Computed values

compound	symmetry	functional	result
CaGe2S3	I4/mmm	r2SCAN meta-GGA	harmonic average of the effective mass of holes over crystal directions 0.099 m_0
GaB5N3As3	Cm	GFN1-xTB (tight binding)	cell volume per atom 12 Å^3/atom
Nb2Co3Cu	R-3m	PET-OMat-S (machine-learned potential)	cell volume per atom 13 Å^3/atom
HfZrN2	R-3m	vdW-DF2	theoretical bandgap energy 0.0 eV
Cs2NbBr6	C2/m	DFT (PBEsol)	near-Fermi-level density of states (DOS, window half-width ≈ 0.2 eV) 1.090 states/eV per atom
Pb2CoSbO6	Fm-3m	rSCAN	near-Fermi-level density of states (DOS, window half-width ≈ 0.2 eV) 0.510 states/eV per atom; spin polarization near the Fermi level -99.91 %; largest local magnetic moment (spin contribution) 3.012 μ_B
CoNi3Cu4	Cmm2	BEEF-vdW	E_f 0.1 eV atom⁻¹
GeBi2S2Te2	Pmm2	r2SCAN meta-GGA	E_f -0.1 eV atom⁻¹